Computed values

| compound | symmetry | case | functional | remark | result | measured |
|---|---|---|---|---|---|---|
| In4GaB3Sb8 | P3m1 | - | LDA | - | enthalpy of formation 0.3 eV/atom | - |
| Ga4SnSb2Te | Fmm2 | - | PBEsol | - | K0 46 GPa | - |
| stannite Cu2HgSnTe4 | - | Cr replacing Hg (CrHg), 1 in 4 | HSE06 | - | ΔE_sub 0.3 eV | - |
| Ni3P | - | (001)-oriented slab, about 10 Å thick | TM | - | vacuum work function 4.2 eV | - |
| Y4O | Pm-3m | N substituting for O, 1 in 8 | r2SCAN | - | lattice constant a 4.969 Å; ⟨d⟩ from the doped site to its 6 NNs 2.461 Å; ΔV_atom/V_atom 0.163 % | - |
| Na5HCl4 | I4/mmm | (100) surface, 7.8 Å film | PBEsol+D3(BJ) | - | valence band maximum below the vacuum level 5.2 eV | - |
| La3ScZn4 | P4/mmm | neutral Zn vacancy (VZn) (5-fold site), 32-atom cell | HSE06 | - | mean density of states in a window of roughly ±0.4 eV centred on EF 0.785 states/eV per atom | - |
| BiNbO4 | Cmc21 | (110) surface, 3.8 Å film | HLE17 | - | calculated band gap Eg 3.2 eV | bulk BiNbO4 (phase not stated): band gap 3.5 eV |
| Fe2CoNiPt2 | Amm2 | - | r2SCAN | - | mean density of states in a window of roughly ±0.4 eV centred on EF 0.505 states/eV per atom; degree of spin polarisation around EF -46.30 %; maximum spin magnetic moment on a single atom 3.237 μ_B; alloy formation enthalpy from the P63/mmc parent compounds FeCoPt and FeNiPt -1.306 meV/atom | - |
| Cs2SnCl6 | P-3m1 | neutral Cs interstitial, 27-atom cell | r2SCAN | - | calculated E_LUMO − E_HOMO 0.331 eV | - |
| BaZnCl4 | Pbcn | (001) surface, 3.4 Å film | HSE12 | - | electron affinity χ 2.3 eV | - |
| PoSe3 | Im-3m | In replacing Po (InPo), 1 in 16 | LDA | doubtful: the k-mesh, or the interpolation on it, may be too coarse | ΔE_sub -1.2 eV | - |